Calculated properties

Calculations on Ca3S2Te (P-3m1) ((0001) plane strained biaxially by -1.5%) with r2SCAN+D4 yield a volume of 25 Å³ per atom.
Calculations on Zn3S2Te (I-4m2) (-1.5% uniaxial strain along [001]) with DFT (PBEsol) yield a volume of 22 Å³ per atom.
Calculations on KBiS2 (P-3m1) with DFT (PBEsol) yield an energy of formation of -0.8 eV per atom.
Calculations on As6GaHf4Pb (I-42m) with rev-vdW-DF2 yield a calculated band gap of 0.0 eV.
Calculations on ordered Mg0.4Cd0.4Hg0.2Te (R3m) ((0001) plane strained biaxially by -1.2%) with HSEsol+SOC yield a volume of 33 Å³ per atom.
Calculations on PtAl7 (Fmmm) with MS-PBEl yield a density of states within about 0.2 eV of the Fermi level of 0.312 states/eV per atom.
Calculations on CGeSn2 (P6_3mc) with DFT-LDA yield an energy of formation of 0.7 eV per atom.
Calculations on HIOTh (R-3m) with rVV10 (remark: without LO-TO splitting) yield a top optical phonon of 1191 cm⁻¹.
Calculations on ordered Cd0.75Hg0.25S0.75Te0.25 (Cm) with r2SCAN meta-GGA (remark: doubtful) yield a hole mass (harmonic mean over directions) of 0.231 m_e.
Calculations on As5GaIn6P2 (R3m) with r2SCAN meta-GGA yield a volume of 27 Å³ per atom.
Calculations on BiClI2Zn3 (Pm) with LDA+SOC (remark: without LO-TO splitting) yield a top optical phonon of 222 cm⁻¹.
With SCAN, we obtain for PdRuZn2 (Fm-3m) a density of states within about 0.2 eV of the Fermi level of 0.634 states/eV per atom and a mean Fermi velocity of 5.314 10⁵ m/s.
Calculations on HgPbSe4Sn2 (Pmmm) with MACE-MPA-0 (machine-learned potential) (remark: without LO-TO splitting) yield a top optical phonon of 132 cm⁻¹.
With LAK, we obtain for Ca2Co3FeP2Si2 (C2) ((001) plane strained biaxially by -1.2%) a density of states within about 0.2 eV of the Fermi level of 0.349 states/eV per atom.
Calculations on CMo3N3Ti (Pm-3m) with DFT (PBEsol) yield a bulk modulus of 347 GPa.
Calculations on ordered Ga1.5Al0.5NP (R3m) with HSE06 hybrid DFT yield a density of states within about 0.2 eV of the Fermi level of 0.033 states/eV per atom.